| Crystal | Space group | Case | Theory | Remark | Result |
|---|---|---|---|---|---|
| tetragonal Lu₂Ni₂In | P4/mbm, no. 127 | - | optB88-vdW | doubtful | mean density of states in a window of roughly ±0.2 eV centred on EF 0.630 states/eV per atom |
| tetragonal Fe₃CoPt₄(110) surface | P4/mmm, no. 123 | 3.8 Å thick film | DFT-HSE06 | doubtful: the cells may be in different spin or electronic states, so their differences needn't come from the stated change | mean density of states in a window of roughly ±0.2 eV centred on EF 0.295 states/eV per atom; near-EF spin polarization -30.77 %; maximum local spin moment 3.657 μ_B |